DFT results

We ran transition-state theory on optB88-vdW//r2SCAN+rVV10 on the reaction N-H* + HfCp2Me2 → N-Hf(C5H5)2Me* + CH4 (HfCp2Me2 = bis(cyclopentadienyl)dimethylhafnium) at a full inhibitor layer of acetylacetone (enol) (bound by Hacac + NH2* → C5H7O2* + NH3; 3.4 per nm²) on amorphous Si3N4 with surface densities of 4.3 NH2 and 4.3 NH per nm² (1.16 nm² supercell, gas pressure 10 Pa) (remark: not checked against measurements; from a constrained structure, not a true saddle; its edge-sharing tetrahedra may be unusually reactive; one patch of a glass that a learned potential made; the slab has a lower form; with estimated vibrations) and found that its log10 of the rate constant of the reaction from the adsorbed state in s⁻¹ (250 °C) is -66.9. When the reaction [C6H6N]* + Ru(tmm)(CO)3 → [C6H6N]Ru(tmm)(CO)2* + CO (Ru(tmm)(CO)3 = tricarbonyl(trimethylenemethane)ruthenium) at a full inhibitor layer of aniline (bound by aniline → C6H6N* + ½ H2; 4.5 per nm²), less one molecule per cell, on clean (100)-oriented TiN surface (1.78 nm² supercell, gas pressure 10 Pa) is calculated with transition-state theory on rev-vdW-DF2//r2SCAN+rVV10 (remark: not checked against measurements; an unconfirmed saddle; with estimated vibrations), the log10 of the rate constant of the reaction from the adsorbed state in s⁻¹ (250 °C) is -9.2. When the reaction HfCp(NMe2)3 → Hf(C5H5)(NMe2)2* + NMe2* (HfCp(NMe2)3 = (cyclopentadienyl)tris(dimethylamido)hafnium) at a full inhibitor layer of acetylacetone (enol) (bound by Hacac → C5H7O2* + ½ H2; 2.5 per nm²) on clean ruthenium (0001) surface (1.57 nm² supercell, gas pressure 10 Pa) is calculated with transition-state theory on optB88-vdW//r2SCAN+rVV10 (remark: not checked against measurements; an unconfirmed saddle; the inhibitors move aside, over an unknown barrier; with estimated vibrations), the log10 of the rate constant of the reaction from the adsorbed state in s⁻¹ (250 °C) is -17.2. We ran transition-state theory on rev-vdW-DF2//r2SCAN+rVV10 on the reaction O-H* + MoOF4 → O-MoOF3* + HF at a full inhibitor layer of aniline (bound by aniline + OH* → C6H6N* + H2O; 4.5 per nm²) on amorphous Al2O3 with 7.2 OH per nm² (1.11 nm² cell, gas at 10 Pa) (remark: not checked against measurements; from a constrained structure, not a true saddle; one patch of a glass that a learned potential made; the slab has a lower form; the true top may be higher; with estimated vibrations) and found that its log10 of the rate constant of the reaction from the adsorbed state in s⁻¹ (400 °C) is -4.2. When the reaction O-[C5H13O2Si]* + MoCl5 → O-MoCl4* + [C5H13O2Si]Cl at a full inhibitor layer of trimethoxy(propyl)silane (bound by Si(nPr)(OMe)3 + H* → SiC5H13O2* + CH4O; 2.8 per nm²), less one molecule per cell, on amorphous SiO2 surface with an OH density of 4.1 nm⁻² (1.45 nm² supercell, gas pressure 10 Pa) is calculated with transition-state theory on optB88-vdW//r2SCAN+rVV10 (remark: not checked against measurements; one patch of a glass that a learned potential made; the slab has a lower form; with estimated vibrations), the log10 of the rate constant of the reaction from the adsorbed state in s⁻¹ (400 °C) is -5.2. When the reaction HfCp(OMe)3 → Hf(C5H5)(OMe)2* + OMe* (HfCp(OMe)3 = (cyclopentadienyl)trimethoxohafnium) on amorphous HfO2 with 6.7 OH per nm² (1.19 nm² cell, gas at 10 Pa) is calculated with transition-state theory on HSE06-D3(BJ)//r2SCAN+rVV10 (remark: r2SCAN+rVV10 missed its lab check on sticking probabilities; a lower path may exist; one patch of a glass that a learned potential made; with estimated vibrations), the log10 of the rate constant of the reaction from the adsorbed state in s⁻¹ (250 °C) is 1.4. When the reaction [C4H9S]* + Ru(EtCp)2 → EtCp* + [C4H9S]Ru(EtCp)* (Ru(EtCp)2 = bis(ethylcyclopentadienyl)ruthenium) at a full inhibitor layer of butanethiol (bound by BuSH + OH* → C4H9S* + H2O; 3.0 per nm²), less one molecule per cell, on hydroxylated m-ZrO2(-111) slab carrying 4.5 bridging OH per nm² (1.33 nm² supercell, gas pressure 10 Pa) is calculated with transition-state theory on HSE06-D3(BJ)//r2SCAN+rVV10 (remark: not checked against measurements; from a constrained structure, not a true saddle; with estimated vibrations), the log10 of the rate constant of the reaction from the adsorbed state in s⁻¹ (250 °C) is -8.7. When the reaction Mo(C6H6)2 → C12H11Mo* + H* (by C-H scission) at a full inhibitor layer of acetic acid (bound by AcOH → C2H3O2* + ½ H2; 7.4 per nm²), less one molecule per cell, on clean tungsten (110) surface (1.48 nm² supercell, gas pressure 10 Pa) is calculated with transition-state theory on rev-vdW-DF2//r2SCAN+rVV10 (remark: not checked against measurements; a higher saddle may lie on the way; a lower path may exist; a spectator ligand has slipped on or left its metal; with estimated vibrations), the log10 of the rate constant of the reaction from the adsorbed state in s⁻¹ (250 °C) is -28.4. We ran transition-state theory on optB88-vdW//r2SCAN+rVV10 on the reaction N-H* + HfCp2Me2 → N-Hf(C5H5)Me2* + CpH (HfCp2Me2 = bis(cyclopentadienyl)dimethylhafnium) on NH2/NH3-terminated AlN(0001), with NH2 on 3/4 and NH3 on 1/4 of the topmost Al atoms (1.00 nm² supercell, gas pressure 10 Pa) (remark: r2SCAN+rVV10 missed its lab check on sticking probabilities; crowded by its periodic images; the polar slab has an unscreened field) and found that its log10 of the rate constant of the reaction from the adsorbed state in s⁻¹ (250 °C) is -11.4. We ran transition-state theory on rev-vdW-DF2//r2SCAN+rVV10 on the reaction Hf(NMe2)4 → Hf(NMe2)3* + NMe2* (Hf(NMe2)4 = tetrakis(dimethylamido)hafnium) at a full inhibitor layer of pyrrole (bound by pyrrole → C4H4N* + ½ H2; 4.0 per nm²) on bare Cu(111) (1.48 nm² cell, gas at 10 Pa) (remark: not checked against measurements; the inhibitors move aside, over an unknown barrier; with estimated vibrations) and found that its log10 of the rate constant of the reaction from the adsorbed state in s⁻¹ (250 °C) is 0.3. We ran transition-state theory on optB88-vdW//r2SCAN+rVV10 on the reaction Si-H* + PCl3 → Si-PCl2* + HCl on Si(110) slab with one H adsorbed on each Si atom of the top layer (1.25 nm² supercell, gas pressure 10 Pa) (remark: r2SCAN+rVV10 missed its lab check on sticking probabilities; with estimated vibrations) and found that its log10 of the rate constant of the reaction from the adsorbed state in s⁻¹ (250 °C) is -4.6. We ran transition-state theory on rev-vdW-DF2//r2SCAN+rVV10 on the reaction [C4H9S]* + SiH3(NiPr2) → NiPr2* + [C4H9S]SiH3 (SiH3(NiPr2) = (diisopropylamino)silane) at a full inhibitor layer of butanethiol (bound by BuSH → C4H9S* + ½ H2; 5.9 per nm²), less one molecule per cell, on clean molybdenum (110) surface (1.54 nm² supercell, gas pressure 10 Pa) (remark: not checked against measurements; from a constrained structure, not a true saddle; with estimated vibrations) and found that its log10 of the rate constant of the reaction from the adsorbed state in s⁻¹ (250 °C) is -27.2.